{"formula": "Nb4 S15 Ta2", "sg": "Cm, monoclinic", "xc": "rSCAN", "remark": "doubtful: it includes the strain energy of another functional's geometry", "formation energy [eV/atom]": -0.83}
{"formula": "Ba1 Bi2 Mg2", "sg": "P-3m1, trigonal", "xc": "PET-OMat-S (machine-learned potential)", "formation energy [eV/atom]": -0.58}
{"formula": "MoPb2", "sg": "P6222", "xc": "MACE-MPA-0 (machine-learned potential)", "formation energy [eV/atom]": 0.75}
{"formula": "S1 Se4 Sn3 Te1", "sg": "P3m1, trigonal", "xc": "PBE+D3(BJ)", "formation energy [eV/atom]": -0.33}